Computed values

Compound	Space group	Case	Theory	Remark	Result
wurtzite AlN	P63mc	B on Al's site next to Ca on Al's site, charge 0, spin 1/2, about Cs symmetry	PBEsol on HSE06 geometries	-	total aluminum spin population 0.02 electrons; total boron spin population 0.00 electrons; total calcium spin population 0.00 electrons; total nitrogen spin population 0.98 electrons
α-Al2O3	R-3c	C on Al's site next to Zr on Al's site, charge +1, spin 1/2, about C3 symmetry	HSE	this charge is never the stable one	total aluminum spin population 0.04 electrons; total carbon spin population 0.67 electrons; total oxygen spin population 0.28 electrons; total zirconium spin population 0.01 electrons
cubic diamond (carbon)	-	substitutional Al next to substitutional Sn (Al$_\text{C}$–Sn$_\text{C}$), q = 0, S = 1/2, approximate Cs symmetry	PBEsol on HSE06 geometries	-	total aluminum spin population 0.03 electrons; total carbon spin population 0.95 electrons; total tin spin population 0.02 electrons
HfZrO$_4$ (HZO)	Pc	Al substitutional on Zr next to a La substitutional on Zr (Al$_\text{Zr}$–La$_\text{Zr}$), polar orthorhombic, layer-by-layer Hf/Zr ordering on (001), defect charge -1, total spin 1/2, defect point group ≈ C1	r²SCAN on HSE06 geometries	this charge is never the stable one	total aluminum spin population -0.01 electrons; total hafnium spin population -0.01 electrons; total lanthanum spin population 0.02 electrons; total oxygen spin population 1.00 electrons; total zirconium spin population -0.01 electrons
monoclinic zirconia	P2$_1$/c	Al substitutional on Zr next to an Al substitutional on Zr (Al$_\text{Zr}$–Al$_\text{Zr}$), spin-1/2 center with charge -1 and roughly C1 symmetry	PBEsol on HSE06 geometries	this charge is never the stable one	total aluminum spin population -0.01 electrons; total oxygen spin population 1.01 electrons; total zirconium spin population -0.01 electrons